At the r²SCAN level, the (10-11) facet of ScAuAl4Ge2 in #166 (outermost layer Sc, subsurface Al) shows a work function φ of 3.48 eV.
According to r²SCAN, the (110) facet of Li2CdSiS4 in #31 (outermost layer Cd, subsurface S) has a surface energy per unit area of 0.35 J m-2.
At the r²SCAN level, the (100) surface of La3CrN5 in I4/mcm (ending in La over 2 N) (remark: The ionisation energy lies outside the usual range, so it may be wrong) shows an outward relaxation of surface La atoms relative to the slab center of -0.35 Å.
According to HSE, the (010) facet of ZnInGaO4 in #63 (outermost layer half a plane of In2O4, subsurface ZnGa, from the bulk band edges) has an E_vac − E_VBM of 7.71 eV.
At the r²SCAN level, the (110) facet of CaAgGe2O6 in #15 (outermost layer O, subsurface Ca, from the bulk band edges) shows a conduction band minimum below the vacuum level of 5.45 eV.
At the r²SCAN+rVV10 level, La4S3 in #166 shows a monolayer thickness t (top to bottom atomic plane) of 10.10 Å, a relaxation strain of the exfoliated layer of -0.3 %, an interlayer spacing in the crystal of 13.57 Å and a distance of closest approach between atoms of different layers of 4.15 Å.
At the DD-RSH-CAM level, a N interstitial in o-Zr3N4 (remark: further charges may be stable) shows a (+3/+1) defect level above the top of the valence band of 0.53 eV, a (+3/+1) defect level below the bottom of the conduction band of 1.43 eV, a (+1/-1) defect level above the top of the valence band of 1.11 eV, a (+1/-1) defect level below the bottom of the conduction band of 0.86 eV, a (-1/-3) defect level above the top of the valence band of 1.91 eV and a (-1/-3) defect level below the bottom of the conduction band of 0.06 eV.
According to r²SCAN, Mn at infinite dilution in MoN in #194 (remark: it replaces Mo; with a chemical potential of 0.0 eV for the replaced atom) has a solution energy relative to the elemental solute of -0.27 eV.
According to r²SCAN, the (31-1) facet of Fe3Pd4 in #12 (outermost layer Fe3Pd4, subsurface Fe3Pd4) has a surface energy per unit area of 1.65 J m-2.
According to r²SCAN, the (001) facet of CaMg4Si3 in #123 (outermost layer half a plane of Ca, subsurface Si) has a work function φ of 3.61 eV.
At the r²SCAN level, the (10-11) facet of LaSeF in #194 (outermost layer half a plane of Se, subsurface F, from the bulk band edges) shows a conduction band minimum below the vacuum level of 3.94 eV.
At the r²SCAN level, a random alloy of CaAl0.4Ga3.6O7 in C2/c shows a volume of 13.4 Å³ per atom.
According to r²SCAN, the (100) facet of UMoC2 in #62 (outermost layer UMo, subsurface C) has a half the trace of the surface stress tensor (tensile positive) of 0.6 N/m.
According to r²SCAN, the (001) surface of La5B2N6 in C2/m (ending in La over N and, on the other side, ending in N over La) has an average surface formation energy of 1.35 J m-2 and a mean tensile surface stress averaged over in-plane directions of 0.0 N/m.
At the r²SCAN+rVV10 with HSE06 band edges level, a F substitutional on O in CrO3 in #40 (on the 4b lattice site at 0.25, 0.28, 0.13) shows a (+1/0) defect level above the top of the valence band of 1.69 eV and a (+1/0) defect level below the bottom of the conduction band of 1.72 eV.
According to HSE, the (211) surface of cubic HfO2 in Fm-3m (ending in O (out of HfO2) over HfO (out of HfO2) and HfO2, from the bulk band edges) has an E_vac − E_VBM of 8.35 eV.